| Crystal | Symmetry | System | Functional | Theoretical widest DOS gap near the Fermi level EF [eV] | Theoretical HOMO-LUMO gap [eV] | net spin magnetisation per cell [μ_B] | Largest atomic spin magnetic moment [μ_B] | experimental value |
|---|---|---|---|---|---|---|---|---|
| chalcopyrite copper gallium telluride | I-42d, #122 | Cr atom occupying a Cu lattice site, site fraction 1/10 | HSEsol | 1.159 | 1.159 | 5 | 4.182 | undoped CuGaTe2 (chalcopyrite, I-42d): band gap = 1.23 eV |